{"compound": "post-perovskite CaSnO3", "system": "(110) surface plane, 9.0 Å film", "method": "r2SCAN", "surface energy σ [J/m2]": 1.7}
{"compound": "Hf3Zr3TaN8", "space_group": "R-3m", "system": "neutral Ta-on-Zr antisite, 30-atom cell, from the pure elements", "method": "r2SCAN+SOC", "remark": "doubtful: it includes the strain energy of another functional's geometry", "formation energy E_f [eV]": 1.9}
{"compound": "Na2SnF6", "space_group": "P-31m", "system": "chlorine-for-fluorine substitution, 1 in 36", "method": "SG4", "remark": "doubtful: it includes the strain energy of another functional's geometry", "energy of substitution [eV]": 2.4}
{"compound": "Nb2Pd9In", "space_group": "P4/mmm", "system": "zinc-for-palladium substitution (site 4 of 4), 1 in 18", "method": "OFR2", "remark": "doubtful: it includes the strain energy of another functional's geometry", "energy of substitution [eV]": 0.9}